Compound; Space group; Case; Method; Remark; Result
Ti2NbCN2 (100) surface; I4mm; 4.6 Å thick film; BLYP; doubtful; density of states N(E) averaged over approximately EF ± 0.2 eV 0.488 states/eV per atom
gadolinium ruthenium boride GdRu2B2; Fddd; (001) surface, 7.3 Å thick film; HSE06; -; vacuum work function 3.5 eV
ordered AlP0.5As0.5 (100) surface; Pca21; 13.6 Å thick film; mTASK; -; calculated bandgap energy 2.4 eV
MgCO3; P321; neutral Mg-site vacancy (site 1 of 2), calculated in a cell of 45 atoms; r2SCAN; -; "total magnetization of the cell 2 Bohr magnetons; maximum site-projected spin moment 0.126 Bohr magnetons"
samarium nickel silicide SmNi2Si2; I4/mmm; -; PBEsol; -; "density of states N(E) averaged over approximately EF ± 0.2 eV 2.388 states/eV per atom; spin polarisation in the vicinity of the Fermi level 67.39 %; maximum site-projected spin moment 5.432 Bohr magnetons"
Ti7VCN7; R3m; substitutional As on the N site (site 5 of 7), 14.3% As doping; TM; -; density of states N(E) averaged over approximately EF ± 0.4 eV 0.501 states/eV per atom
calcium zinc silicide CaZnSi; P63/mmc; -; r²SCAN+rVV10; -; density of states N(E) averaged over approximately EF ± 0.2 eV 0.200 states/eV per atom
Sc-Au-Al compound Sc5AuAl4; P4/mmm; neutral Sc-site vacancy (site 3 of 3), calculated in a cell of 40 atoms; PBEsol; -; density of states N(E) averaged over approximately EF ± 0.4 eV 0.590 states/eV per atom